diamond cubic Si, Au on a lattice site next to Ge on a lattice site (Au_Si–Ge_Si), charge 0, spin 3/2, about C3v symmetry, nucleus: Au with 3 Si at 2.42 Å and 1 Ge at 2.52 Å, part of the defect and with the most spin
functional: HSE06
remark: transition-metal guests' couplings missed their lab check; the ground state is unsure; the orbital term is left out, and may be large
¹⁹⁷Au isotropic hyperfine coupling constant: -42.5 MHz
¹⁹⁷Au anisotropic hyperfine coupling b (A_∥ = a + 2b): -0.84 MHz

HfZrO4 (Pc), Au substitutional on Hf (Au_Hf), polar orthorhombic phase, Hf and Zr in alternate (001) planes, charge -2, spin 1/2, about C1 symmetry, nucleus: Au with 4 O at 2.09 to 2.24 Å, part of the defect and with the most spin
functional: DD-PBE0 on HSE06 geometries
remark: transition-metal guests' couplings missed their lab check; the orbital term is left out, and may be large
¹⁹⁷Au isotropic hyperfine coupling constant: -190 MHz
¹⁹⁷Au anisotropic hyperfine coupling b (A_∥ = a + 2b): -25.6 MHz